First-principles data

Compound  Functional  Calculated widest gap near the Fermi level [eV]  Calculated gap between filled and empty levels [eV]  lab value
rhombohedral perovskite lanthanum chromite  r²SCAN  2.413  2.413  LaCrO3 (Pnma): band gap = 3.21 eV (powder)